Computed values

orthorhombic indium(I) selenide (In2Se) (Cmcm) was studied in BEEF-vdW, where its formation energy equals -0.33 eV per atom.